According to r2SCAN+rVV10, ordered Hf0.5Zr1.5Pd (P4mm, no. 99) has a calculated band gap of 0.00 eV.
According to HSE, the (110) surface of beryllium cadmium oxide BeCd2O3 (Cmc21, no. 36) (film thickness 10.0 Å) has a calculated band gap of 1.76 eV.